DFT results

formula  space group  system  observed  functional  remark  result
Ni3Sb  P63/mmc  -  -  LDA  -  computed band-gap energy 0.00 eV
ZrNBr  P4/nmm, no. 129  -  -  HSE  -  computed lowest direct bandgap 3.416 eV
Cu2ZrAs2  P-3m1  -  -  HSE12  -  electronic density of states near the Fermi level (within about 0.2 eV) 0.092 states/eV per atom
MgVFe4  F-43m, no. 216  -  -  r²SCAN  doubtful; without LO-TO splitting  ω_max(Γ) 386 1/cm
SrZn2AlSi  I4mm, no. 107  -  -  HSE12s  -  computed band-gap energy 0.00 eV
AuPdIn2  Pm, no. 6  -  -  GGA-PBEsol  doubtful: it relaxed to a cell whose proportions differ from the given one's by over 8%  compression modulus 102 GPa
InAlNSb  P3m1  -  -  TASK  doubtful  electronic density of states near the Fermi level (within about 0.2 eV) 0.138 states/eV per atom
RbTaSBr4  C2, no. 5  -  -  LDA  -  CBM effective mass 0.84 m_0
ZnLaSn  I4/mmm  -  -  GGA-PBEsol  -  E_f -0.54 eV/atom
KNaAg2C4N4  P2/m, no. 10  8 GPa  -  PBE0  -  lowest Γ-point phonon frequency excluding acoustic modes (imaginary reported as negative) 25.75 1/cm
CrCdAlF6  P312, no. 149  using the CrCdInF6 cell parameters  -  GGA-PBEsol  -  lowest Γ-point phonon frequency excluding acoustic modes (imaginary reported as negative) -103.2 1/cm
Cd2GeSe4  I-42m  -  -  MACE-MPA-0 (machine-learned potential)  -  lowest Γ-point phonon frequency excluding acoustic modes (imaginary reported as negative) 49.96 1/cm
Au6In  P4/mmm, no. 123  -  -  GGA-PBEsol  -  bulk resistivity at room temperature 11.6 μΩ·cm
BaGeAs2O8  C2/m, no. 12  biaxially strained by -3% in the (001) plane  -  r²SCAN+D3(BJ)-ATM  -  low-frequency dielectric constant 9.1
IrPtCu6  P4/mmm, no. 123  -  -  HSE  -  computed band-gap energy 0.00 eV
Sr2AgCuSe4  C2/m, no. 12  -  -  GGA-PBEsol  -  mean first-shell distance ⟨R⟩ for the Se site 2.437 angstrom
YIrH6  R-3m, no. 166  -  -  LDA  -  compression modulus 95 GPa
rock salt NaCl  -  biaxially strained by +1.6% in the (110) plane  unstrained NaCl (Fm-3m): band gap 9.1 eV  GW (G0W0@LDA)  -  computed lowest direct bandgap 7.959 eV
BaYLiAg  I4/mmm  -  -  vdW-DF-cx  -  mean atomic volume 28.0 Å³/atom
Li2ScGaS4  I-4, no. 82  -  -  AM05  -  CBM effective mass 0.79 m_0
HgSb2Se2Cl2  C2/m, no. 12  biaxially strained by +0.8% in the (001) plane  -  HSE  -  computed lowest direct bandgap 1.454 eV
Ba2GeO4  I4/mmm, no. 139  +1% strain applied along the [001] axis  -  HISS  without LO-TO splitting  ω_max(Γ) 561 1/cm
MoZn2Al  P4/mmm, no. 123  -  -  r²SCAN  -  lattice parameter a 3.764 angstrom; length of lattice vector c 4.013 angstrom; ρ_calc 7.410 g/cm^3; mean nearest-neighbour distance 2.661 angstrom; shortest center-to-vertex distance in the Zn coordination polyhedron 2.661 angstrom; first-shell Zn bond distance (max.) 2.751 angstrom
LaAuPd2  R3m  -  -  r²SCAN  -  ρ_calc 10.56 g/cm^3; mean nearest-neighbour distance 2.770 angstrom; lattice parameter a 4.581 angstrom; length of lattice vector c 14.24 angstrom; mean first-shell distance ⟨R⟩ for the Pd site 2.854 angstrom